Computed values

compound	symmetry	system	theory	remark	result
zinc blende GaAs	-	hydrogen-oxygen pair (H_i–O_As), spin-polarized, total moment 1 μB at charge state +1 and 0 μB at charge state 0, not the lowest-energy structure but a metastable one at charge state 0	DD-r²SCAN	one charge is never the lowest (negative U); it has rearranged away from the named sites; such values missed their lab check	vertical optical emission energy, conduction band to defect, charge +1 before capture 0.26 eV; vertical photoionisation energy for hole release from charge state +1 1.09 eV
monoclinic ZrO2	P21/c	Mg on Zr's site, net spin 1 μB at charge +1 and 0 μB at charge 0	HISS	the same atoms are lower as another defect; such values missed their lab check	vertical optical emission energy, conduction band to defect, charge +1 before capture 3.20 eV
diamond cubic Si	Fd-3m	Ga on Si's site next to Ga on Si's site, net spin 0 μB at charge 0 and 1 μB at charge -1	HSE06	such energies were too low in their lab check	vertical optical emission energy, conduction band to defect, charge 0 before capture 0.25 eV; vertical absorption energy for exciting an electron from the defect at charge -1 to the conduction band 0.83 eV; classical (Franck-Condon) emission energy for radiative hole capture at charge -1 0.31 eV; vertical photoionisation energy for hole release from charge state 0 0.89 eV
o-HfO2	#29	substitutional carbon impurity at the oxygen site, on O bonded to 4 Hf at 2.18 Å on average, magnetization 0 μB per cell at charge +4 and 1 μB per cell at charge +3, not the lowest-energy form at charge +4	DD-r²SCAN	it has rearranged away from the named sites; such values missed their lab check	vertical optical emission energy, conduction band to defect, charge +4 before capture 2.54 eV; vertical absorption energy for exciting an electron from the defect at charge +3 to the conduction band 5.71 eV; classical (Franck-Condon) emission energy for radiative hole capture at charge +3 1.17 eV; vertical photoionisation energy for hole release from charge state +4 4.33 eV
wurtzite AlN	P63mc	interstitial N, net spin 1 μB at charge 0 and 0 μB at charge -1	HSE06	such energies were too low in their lab check	vertical optical emission energy, conduction band to defect, charge 0 before capture 1.62 eV; vertical absorption energy for exciting an electron from the defect at charge -1 to the conduction band 4.16 eV; classical (Franck-Condon) emission energy for radiative hole capture at charge -1 1.44 eV; vertical photoionisation energy for hole release from charge state 0 3.97 eV
InGaZnO4	#10	fluorine-tungsten pair (F_i–W_In), cation-ordered structure, In site coordinated by 6 O, average distance 2.19 Å, total magnetic moment 0 μB for q = +2 and 1 μB for q = +1, metastable configuration for q = +1	DD-r²SCAN	such values missed their lab check	vertical optical emission energy, conduction band to defect, charge +2 before capture 0.12 eV; vertical absorption energy for exciting an electron from the defect at charge +1 to the conduction band 2.41 eV; classical (Franck-Condon) emission energy for radiative hole capture at charge +1 1.67 eV; vertical photoionisation energy for hole release from charge state +2 3.96 eV
α-quartz GeO2	-	substitutional boron impurity at the germanium site, spin-polarized, total moment 2 μB at charge state +1 and 1 μB at charge state 0, not the lowest-energy structure but a metastable one at charge state 0	HSE06	the same atoms are lower as another defect; such energies were too low in their lab check	vertical optical emission energy, conduction band to defect, charge +1 before capture 3.80 eV; vertical photoionisation energy for hole release from charge state +1 1.78 eV
sphalerite (ZnS)	-	substitutional phosphorus impurity at the sulfur site, M_tot = 1 μ_B at q = 0, M_tot = 0 μ_B at q = -1	r2SCAN	such energies were too low in their lab check	vertical optical emission energy, conduction band to defect, charge 0 before capture 1.94 eV; vertical photoionisation energy for hole release from charge state 0 0.77 eV
wurtzite GaN	P63mc	Al on Ga's site next to a vacancy of Ga, net spin 1 μB at charge -2 and 0 μB at charge -3	HSE06	such energies were too low in their lab check	vertical optical emission energy, conduction band to defect, charge -2 before capture 0.36 eV; vertical absorption energy for exciting an electron from the defect at charge -3 to the conduction band 1.57 eV; classical (Franck-Condon) emission energy for radiative hole capture at charge -3 1.64 eV; vertical photoionisation energy for hole release from charge state -2 2.85 eV
β-Si3N4	-	vacancy-carbon pair (V_N–C_Si), N site, CN = 3 (Si), d_avg = 1.73 Å, M = 1 μB (q = +2), 0 μB (q = +1)	HISS	one charge is never the lowest (negative U); such values missed their lab check	vertical optical emission energy, conduction band to defect, charge +2 before capture 3.83 eV; vertical photoionisation energy for hole release from charge state +2 2.80 eV
HfZrO4	#7	substitutional antimony impurity at the hafnium site, M_tot = 1 μ_B at q = -4, M_tot = 0 μ_B at q = -5	r2SCAN	one charge is never the lowest (negative U); the same atoms are lower as another defect; an unsure charge correction; the host also self-traps holes; such energies were too low in their lab check	classical (Franck-Condon) emission energy for radiative hole capture at charge -5 2.94 eV
alpha-quartz SiO2	#154	substitutional silver impurity at the silicon site, spin-polarized, total moment 1 μB at charge state -2 and 0 μB at charge state -3, not the lowest-energy structure but a metastable one at charge state -2	DD-r²SCAN	an unsure charge correction; such values missed their lab check	vertical optical emission energy, conduction band to defect, charge -2 before capture 1.34 eV; vertical absorption energy for exciting an electron from the defect at charge -3 to the conduction band 4.68 eV; classical (Franck-Condon) emission energy for radiative hole capture at charge -3 5.90 eV; vertical photoionisation energy for hole release from charge state -2 9.24 eV
rock salt MgO	-	substitutional carbon impurity at the oxygen site, M_tot = 0 μ_B at q = +6, M_tot = 1 μ_B at q = +5	r2SCAN	it has rearranged away from the named sites; one charge is never the lowest (negative U); an unsure charge correction; one charge would lose its carrier to a band; such energies were too low in their lab check	vertical optical emission energy, conduction band to defect, charge +6 before capture 4.47 eV; vertical photoionisation energy for hole release from charge state +6 1.22 eV
beta-SiC	-	substitutional boron impurity at the carbon site, M_tot = 2 μ_B at q = +1, M_tot = 1 μ_B at q = 0	HSE06	such energies were too low in their lab check	vertical optical emission energy, conduction band to defect, charge +1 before capture 1.68 eV; vertical photoionisation energy for hole release from charge state +1 0.55 eV
HfSiO4	I41/amd	vanadium (V, which isn't a vacancy) on Hf's site, net spin 2 μB at charge -1 and 3 μB at charge -2	HISS	such values missed their lab check	vertical optical emission energy, conduction band to defect, charge -1 before capture 1.18 eV; vertical absorption energy for exciting an electron from the defect at charge -2 to the conduction band 3.82 eV; classical (Franck-Condon) emission energy for radiative hole capture at charge -2 4.39 eV; vertical photoionisation energy for hole release from charge state -1 7.03 eV
cubic diamond (C)	-	substitutional selenium, M_tot = 1 μ_B at q = +1, M_tot = 0 μ_B at q = 0	HISS	such values missed their lab check	vertical optical emission energy, conduction band to defect, charge +1 before capture 1.09 eV; vertical absorption energy for exciting an electron from the defect at charge 0 to the conduction band 2.00 eV; classical (Franck-Condon) emission energy for radiative hole capture at charge 0 4.02 eV; vertical photoionisation energy for hole release from charge state +1 4.93 eV
β-Ga2O3	-	vacancy-nitrogen pair (V_Ga–N_O), Ga site with 4 O neighbours at a mean 1.84 Å and O site with 3 Ga neighbours at a mean 1.87 Å, magnetic moment 1 μ_B at q = -1 and 0 μ_B at q = -2, metastable configuration at q = -1	HISS	one charge is never the lowest (negative U); the host also self-traps holes; such values missed their lab check	classical (Franck-Condon) emission energy for radiative hole capture at charge -2 1.21 eV; vertical photoionisation energy for hole release from charge state -1 4.87 eV
α-Al2O3	-	substitutional sodium impurity at the aluminum site, M_tot = 1 μ_B at q = -1, M_tot = 0 μ_B at q = -2	DD-r²SCAN	such values missed their lab check	vertical optical emission energy, conduction band to defect, charge -1 before capture 5.94 eV; vertical absorption energy for exciting an electron from the defect at charge -2 to the conduction band 9.12 eV; classical (Franck-Condon) emission energy for radiative hole capture at charge -2 1.03 eV; vertical photoionisation energy for hole release from charge state -1 4.21 eV
zinc blende CdTe	#216	substitutional osmium impurity at the cadmium site, M_tot = 2 μ_B at q = 0, M_tot = 3 μ_B at q = -1	DD-r²SCAN	the spin is unsure; a lower electronic state was found; such values missed their lab check	vertical optical emission energy, conduction band to defect, charge 0 before capture 0.16 eV; vertical absorption energy for exciting an electron from the defect at charge -1 to the conduction band 0.58 eV; classical (Franck-Condon) emission energy for radiative hole capture at charge -1 1.21 eV; vertical photoionisation energy for hole release from charge state 0 1.64 eV
hexagonal La2O3	P-3m1	C on O's site, net spin 1 μB at charge -1 and 0 μB at charge -2	HISS	the host also self-traps holes; such values missed their lab check	classical (Franck-Condon) emission energy for radiative hole capture at charge -2 3.60 eV; vertical photoionisation energy for hole release from charge state -1 5.13 eV
rutile SnO2	P42/mnm	Os on Sn's site, net spin 2 μB at charge +2 and 3 μB at charge +1, in a metastable form at charge +2	DD-r²SCAN	such values missed their lab check	vertical optical emission energy, conduction band to defect, charge +2 before capture 1.99 eV; vertical absorption energy for exciting an electron from the defect at charge +1 to the conduction band 3.76 eV; classical (Franck-Condon) emission energy for radiative hole capture at charge +1 0.23 eV; vertical photoionisation energy for hole release from charge state +2 2.00 eV
bixbyite In2O3	-	substitutional rhenium impurity at the indium site, on In bonded to 6 O at 2.18 Å on average, magnetization 2 μB per cell at charge +2 and 3 μB per cell at charge +1, not the lowest-energy form at charge +2	HISS	the host also self-traps holes; such values missed their lab check	classical (Franck-Condon) emission energy for radiative hole capture at charge +1 1.08 eV; vertical photoionisation energy for hole release from charge state +2 3.18 eV
zinc-blende AlAs	F-43m	vacancy of As, net spin 0 μB at charge +3 and 1 μB at charge +2	DD-r²SCAN	one charge is never the lowest (negative U); such values missed their lab check	vertical optical emission energy, conduction band to defect, charge +3 before capture 1.40 eV; vertical photoionisation energy for hole release from charge state +3 0.95 eV
zinc blende SiGe	#216	vacancy-vacancy pair (V_Ge–V_Ge), atomically ordered alloy, net magnetization 1 μB/cell (q = -1), 0 μB/cell (q = -2)	HSE06	the same atoms are lower as another defect; such energies were too low in their lab check	vertical optical emission energy, conduction band to defect, charge -1 before capture 0.22 eV; vertical absorption energy for exciting an electron from the defect at charge -2 to the conduction band 0.59 eV; classical (Franck-Condon) emission energy for radiative hole capture at charge -2 0.50 eV; vertical photoionisation energy for hole release from charge state -1 0.88 eV
rutile (TiO2)	-	substitutional vanadium impurity at the titanium site, M_tot = 1 μ_B at q = 0, M_tot = 2 μ_B at q = -1	HSE06	depends on the cell's size; the host also self-traps holes; such energies were too low in their lab check	classical (Franck-Condon) emission energy for radiative hole capture at charge -1 1.15 eV; vertical photoionisation energy for hole release from charge state 0 3.38 eV
rhombohedral LaAlO3	-	substitutional manganese impurity at the aluminum site, M_tot = 3 μ_B at q = +1, M_tot = 4 μ_B at q = 0	r2SCAN	a lower electronic state was found; such energies were too low in their lab check	vertical optical emission energy, conduction band to defect, charge +1 before capture 0.68 eV; vertical absorption energy for exciting an electron from the defect at charge 0 to the conduction band 3.20 eV; classical (Franck-Condon) emission energy for radiative hole capture at charge 0 1.19 eV; vertical photoionisation energy for hole release from charge state +1 3.71 eV
zincite (ZnO)	-	substitutional tellurium impurity at the oxygen site, M_tot = 0 μ_B at q = +2, M_tot = 1 μ_B at q = +1	HISS	a lower electronic state was found; such values missed their lab check	vertical optical emission energy, conduction band to defect, charge +2 before capture 0.10 eV; vertical photoionisation energy for hole release from charge state +2 3.36 eV
zinc blende GaP	#216	phosphorus self-interstitial, spin-polarized, total moment 0 μB at charge state +1 and 1 μB at charge state 0, not the lowest-energy structure but a metastable one at charge state 0	HISS	such values missed their lab check	vertical optical emission energy, conduction band to defect, charge +1 before capture 0.33 eV; vertical absorption energy for exciting an electron from the defect at charge 0 to the conduction band 1.25 eV; classical (Franck-Condon) emission energy for radiative hole capture at charge 0 1.30 eV; vertical photoionisation energy for hole release from charge state +1 2.21 eV
antiferrodistortive SrTiO3	-	substitutional platinum impurity at the titanium site, M_tot = 1 μ_B at q = +1, M_tot = 0 μ_B at q = 0	r2SCAN	depends on the cell's size; may include a distortion of the host itself; such energies were too low in their lab check	vertical optical emission energy, conduction band to defect, charge +1 before capture 1.40 eV; vertical photoionisation energy for hole release from charge state +1 0.90 eV